DFT results

formula, space group, case, functional, result
brannerite-type MgV2O6, -, temperature: 600, Boltzmann equation in r2SCAN, "r²SCAN-calculated mean κph at 600 K 3.2 W/(m K); smallest principal value of the lattice thermal conductivity tensor at 600 K from the Boltzmann transport equation with r²SCAN 2.21 W/(m K); κL,max/κL,min at 600 K (r2SCAN, BTE) 2.02; average phonon broadening relative to mode frequency at 600 K from the BTE with the r2SCAN functional 7.3 %; coherence fraction κC/(κP + κC) at 600 K from r2SCAN BTE calculations 25 %"
BeTiO3, R3c, temperature: 600, Boltzmann equation in r2SCAN, r²SCAN-calculated mean κph at 600 K 4 W/(m K)
high-temperature tetragonal NbO(PO4), -, temperature: 600, Boltzmann equation in r2SCAN, "r²SCAN-calculated mean κph at 600 K 6 W/(m K); smallest principal value of the lattice thermal conductivity tensor at 600 K from the Boltzmann transport equation with r²SCAN 5.11 W/(m K); κL,max/κL,min at 600 K (r2SCAN, BTE) 1.26; average phonon broadening relative to mode frequency at 600 K from the BTE with the r2SCAN functional 3.3 %; coherence fraction κC/(κP + κC) at 600 K from r2SCAN BTE calculations 8 %"
wakefieldite (YVO4), -, temperature: 600, Boltzmann equation in r2SCAN, "r²SCAN-calculated mean κph at 600 K 4.6 W/(m K); smallest principal value of the lattice thermal conductivity tensor at 600 K from the Boltzmann transport equation with r²SCAN 4.04 W/(m K); κL,max/κL,min at 600 K (r2SCAN, BTE) 1.41; average phonon broadening relative to mode frequency at 600 K from the BTE with the r2SCAN functional 4.0 %; coherence fraction κC/(κP + κC) at 600 K from r2SCAN BTE calculations 13 %"